DFT results

| Crystal | Space group | Case | Method | Remark | Result |
|---|---|---|---|---|---|
| Ag2MgSiTe4(102) surface | I-4 | - | band alignment in G0W0 (on r²SCAN's bands) | a learned potential puts a cut that couldn't be used 0.07 J/m² lower | IP (G0W0, most stable surface) 6.27 eV; depth of the G0W0 quasiparticle conduction band edge below the vacuum level 4.30 eV |
| InO$_6$Y$_3$ | Ia-3 | (111) surface plane | band alignment in G0W0 (on r²SCAN's bands) | - | IP (G0W0, most stable surface) 7.60 eV; depth of the G0W0 quasiparticle conduction band edge below the vacuum level 3.07 eV |
| Bi3AlO6(110) surface | Cmc21 | - | band alignment in G0W0 (on r²SCAN's bands) | the crystal distorts in a learned potential | IP (G0W0, most stable surface) 6.53 eV; depth of the G0W0 quasiparticle conduction band edge below the vacuum level 2.74 eV |
| BeFO$_4$PRa | Cc | (010) surface plane | band alignment in G0W0 (on r²SCAN's bands) | - | IP (G0W0, most stable surface) 9.50 eV; one-shot GW electron affinity at the most stable facet 0.24 eV |